Computed values

1. BaLaN4 (space group C2): DFT (PBEsol) density of states within about 0.2 eV of the Fermi level 0.532 states/eV per atom, shear modulus (Hill average) 35.45 GPa, Young's modulus (Hill average) 93.02 GPa, Drude plasma energy (mean over directions) 4.669 eV, resistivity times mean free path, ρλ (mean over directions) 11.73 10⁻¹⁶ Ω m², Poisson's ratio (Hill average) 0.312